Computed values

r2SCAN gives a tetragonal CuBeGaSe3(110) slab in #122 an E_surf of 0.4 J/m^2.